Sr₂ScAgO₆ [Fm3̄m, #225]; HSE06 hybrid DFT; computed band gap: 1.9 eV